## orthorhombic antipolar ZrO$_2$ (space group No. 61, Pbca) containing scandium on 6.25% of its cation sites and charge-balancing oxygen vacancies on 1.56% of its O sites, on a (001) polar-phase template at +3% epitaxial strain, in its own energetically favored orientation, one Zr$_{30}$Sc$_2$O$_{63}$ quasirandom configuration
HSE06 on r2SCAN+rVV10 geometries results
remark: not checked against measurements
energy relative to the polar orthorhombic Pca2_1 film: -10.3 meV per formula unit

## Pca2₁ HfO$_2$ with 6.25% Si on the cation sites, on a (001) polar-phase template at -3% epitaxial strain, in its own energetically favored orientation, one Hf$_{30}$Si$_2$O$_{64}$ quasirandom configuration
HSE06 on r2SCAN+rVV10 geometries results
remark: not checked against measurements
energy relative to the polar orthorhombic Pca2_1 film: -27.9 meV per formula unit